Crystal & System & Method & Remark & Initial-state Zn 2p XPS shift produced by the defect at a single atomic site 3.5 Å from its center [eV] & Initial-state O 1s XPS shift produced by the defect at a single atomic site 3.6 Å from its center [eV] & Defect-induced chemical shift of the oxygen 1s binding energy (initial state, one atom, lower-valued of 2 environments at 3.7 Å from the defect centre) [eV] & Defect-induced ΔE$_B$(O 1s) (initial state, one atom 3.7 Å from the defect center, higher of 2 distinct values there) [eV] \\
\hline
amorphous Al2O3 on amorphous InGaZnO4 & O vacancy with added S (charge +6; 2.3 Å into the amorphous InGaZnO4 from the interface; nearest its centre are S at 0.0 Å, O at 1.5 Å and O at 1.5 Å) in a stack & PBEsol on HSE06 geometries & atoms' shifts narrowly missed their lab check; one small model of the interface; includes a wider rearrangement of the stack; an unsure alignment; atoms move off their sites; the passivant doesn't stay bonded at the defect & 0.83 & 1.42 & 1.03 & 1.35 \\